Simulation summary

Task: estimate the r2SCAN+rVV10 result for monoclinic HfAgF7 (001) (No. 4) (remark: a learned potential puts a cut that couldn't be used 0.06 J/m² lower).
Answer: semilocal ionisation potential IP = E_vac − EV 9.78 eV and electron affinity (semilocal DFT) 8.68 eV

Task: estimate the r2SCAN+rVV10 result for cubic InHg2Yb (No. 225).
Answer: ΔHf -0.49 eV/atom

Task: estimate the r2SCAN+U+rVV10 result for triclinic Cu5O5N (001) (No. 2).
Answer: γ_surf 0.12 J/m^2

Q: What does r²SCAN give for tetragonal Ga2Ru2Ti (No. 139)?
A: The cell volume per atom is 14.1 Å3/atom.

Q: What does r²SCAN give for cubic ErCs3As2 (No. 206) (remark: 4f moments left out)?
A: The net spin moment is 0.00 μ_B/atom.

Q: What does HSE06 give for KBa3BiZn2Ge3O14 (P21)?
A: The theoretical band-gap energy is 2.58 eV.

Q: What does r²SCAN give for Mo4Al3B4 (Immm)?
A: The bulk modulus K is 227 GPa.

Q: What does r²SCAN give for tetragonal B18C5N17 (No. 82)?
A: The modulus of elasticity in shear is 363 GPa and the E is 830 GPa.

Q: What does HSE06, as a correction to r2SCAN give for tetragonal Mg2Rb6O5 (001) (No. 136)?
A: The HSE06 depth of the valence band maximum below the vacuum level is 2.44 eV and the HSE06 electron affinity is -0.39 eV.

Q: What does r²SCAN give for monoclinic BeGe20Si10N40 (001) (No. 6) (remark: may be polar)?
A: The γ_surf is 1.87 J/m^2.

Task: estimate the r²SCAN result for orthorhombic Co3MnWTiGe3 (No. 31) (remark: the magnetic order is undecided).
Answer: largest site-resolved magnetic moment 3.19 μB, magnetic polarization J 0.18 T, abs((N_↑ − N_↓)/(N_↑ + N_↓)) at EF 37 % and energy gain of the FM state over the most stable alternative spin configuration 0.0 meV per magnetic atom

Task: estimate the r2SCAN+rVV10 result for orthorhombic CdSe2O5 (No. 60).
Answer: net spin moment 0.00 μ_B/atom